{"compound": "ZrRhGa2", "space_group": "Cmcm", "method": "r²SCAN", "interband contribution to ε2 at 3 eV": 14, "interband contribution to ε2 at 5 eV": 12}
{"compound": "Fe2NiPdN", "space_group": "P4/mmm", "method": "r²SCAN", "interband contribution to ε2 at 0.5 eV": 38, "interband contribution to ε2 at 0.75 eV": 34, "interband contribution to ε2 at 1 eV": 36, "interband contribution to ε2 at 1.25 eV": 27, "interband contribution to ε2 at 1.5 eV": 25, "interband contribution to ε2 at 2 eV": 17}